Calculated properties

| Formula | Symmetry | System | Theory | Average volume per atom [Å^3/atom] |
|---|---|---|---|---|
| InGaP2 | Cmmm | superlattice with 3/3 periodicity | MACE-MPA-0 (machine-learned potential) | 24.9 |